cubic ordered AlSb0.75As0.25 in #215, bromine substitutional on antimony, an ordered alloy; r2SCAN+rVV10; d_min(Br–Al), q = 0: 2.49 Å; displacement of Br from the lattice site in charge state 0: 0.97 Å